DFT results

When the (010) surface of Y6Au5Sn [Cmmm] (15.2 Å film) is calculated with DFT (PBEsol), the density of states within about 0.2 eV of the Fermi level is 0.618 states/eV per atom.

When a (0 0 1) slab of NbCoSi [P4/nmm, no. 129] (thickness t = 18.5 Å) is calculated with TM, the density of states within about 0.2 eV of the Fermi level is 0.513 states/eV per atom.

When a (0 1 0) slab of Ag₂In [Pnma, no. 62] (thickness t = 8.4 Å) is calculated with DFT (PBEsol) (remark: doubtful), the density of states within about 0.2 eV of the Fermi level is 0.300 states/eV per atom.

We ran DFT-LDA on a (1 1 0) slab of Ag₉Cu [P4/mmm, no. 123] (thickness t = 8.1 Å) and found that its density of states within about 0.2 eV of the Fermi level is 0.296 states/eV per atom.

We ran r2SCAN meta-GGA on a (1 1 0) slab of Sc₅Ru₄In [P4/mmm, no. 123] (thickness t = 6.8 Å) and found that its density of states within about 0.2 eV of the Fermi level is 0.923 states/eV per atom.

When a (1 0 0) slab of CaTi₂Ga₄ [I4/mmm, no. 139] (thickness t = 6.8 Å) is calculated with r2SCAN meta-GGA, the density of states within about 0.2 eV of the Fermi level is 0.727 states/eV per atom.

When a (101̄0) slab of Y₆PdBi₂ [P6̄2m, no. 189] (thickness t = 21.7 Å) is calculated with DFT (PBEsol), the density of states within about 0.2 eV of the Fermi level is 1.420 states/eV per atom.

When a (001) thin film of Ag₄Cu (~11 Å thick ({103} of the parent tetragonal lattice), outermost Ag replaced by Zn) is calculated with DFT (PBEsol), the density of states within about 0.2 eV of the Fermi level is 0.351 states/eV per atom.

We ran r2SCAN+SOC on the (110) surface of Ba2SrMg [P4mm] (6.0 Å film) and found that its density of states within about 0.2 eV of the Fermi level is 1.284 states/eV per atom.

We ran HISS on Zr₂TiSi₂ [P4/mbm, no. 127] and found that its density of states within about 0.2 eV of the Fermi level is 0.587 states/eV per atom.

When MgZn₂Al₂ [I4/mmm, no. 139] is calculated with HSEsol, the density of states within about 0.2 eV of the Fermi level is 0.226 states/eV per atom.

We ran DFT (PBEsol) on a (112̄0) thin film of MgHfAs₂ (thickness t ≈ 8 Å (ordered-cell indices), Sb substitution at the outermost As sites) and found that its density of states within about 0.2 eV of the Fermi level is 0.329 states/eV per atom.

When a free-standing 2D crystal of NbPtS₂Se₂ [Pm, no. 6] (number of layers: 2) is calculated with HSE06+D3(BJ), the density of states within about 0.2 eV of the Fermi level is 0.400 states/eV per atom.

When Ti₃WRu₂ [P4/mmm, no. 123] is calculated with optB86b-vdW, the density of states within about 0.2 eV of the Fermi level is 0.588 states/eV per atom.

We ran DFT-LDA on the (110) surface of MnFe2CoNi2 [P4/mmm] (3.4 Å film) and found that its density of states within about 0.2 eV of the Fermi level is 1.192 states/eV per atom, its spin polarisation near the Fermi level is -49.24 % and its largest spin moment on one atom is 3.823 μB.

We ran optB88-vdW on a (0001) slab of Fe₂Ni₇ [P3̄1m, no. 162] (thickness t = 18.1 Å) and found that its density of states within about 0.2 eV of the Fermi level is 1.042 states/eV per atom, its spin polarisation near the Fermi level is -69.32 % and its largest spin moment on one atom is 2.621 μB.